alpha-quartz silicon(IV) oxide (space group P3221, #154), B_Si–V_O center, energetically preferred configuration in each charge state
functional: HSE
remark: not checked against measurements
formation energy relative to the unstrained crystal at -1.5% hydrostatic volume strain, charge +1, Fermi energy at the valence band edge: -37 meV
formation energy relative to the unstrained crystal at +1.5% hydrostatic volume strain, charge +1, Fermi energy at the valence band edge: 42 meV
ΔE_form (-2% biaxial strain, (001) plane, q = +1, E_F at VBM): -77 meV
ΔE_form (+2% biaxial strain, (001) plane, q = +1, E_F at VBM): 96 meV
strain-induced shift in formation energy for the lowest-energy defect orientation, uniaxial stress along [100], -1% strain, q = +1, E_F = E_VBM: -70 meV
strain-induced shift in formation energy for the lowest-energy defect orientation, uniaxial stress along [100], +1% strain, q = +1, E_F = E_VBM: 1 meV

amorphous Ga-Zn-O with Ga:Zn = 5:1, O atom (neighbours Ga at 1.84 Å (which has 4 O), Ga at 1.85 Å (4 O), Ga at 2.15 Å (5 O)), no defects, quench #1
functional: r2SCAN ΔSCF
remark: not checked against measurements; a learned potential made the glass
ΔE_B(O 1s) with respect to the pristine-film O average: -0.25 eV